DFT results

Crystal	Symmetry	Method	a-axis plasma energy ħω_p [eV]	Plasma frequency along the b axis [eV]	ħω_p,c [eV]	Maximum plasma frequency over all directions [eV]
SnAsTe3	R3m	r2SCAN+rVV10	3.43	3.43	3.16	3.43
Cu3GeSe4	I-42m	r2SCAN+rVV10	3.08	3.08	3.01	3.08
La4Sb3S	P2/c, monoclinic	r2SCAN+rVV10	3.01	2.97	3.03	3.19
NbMo3	Fm-3m, cubic	r2SCAN+rVV10	7.61	7.61	7.61	7.61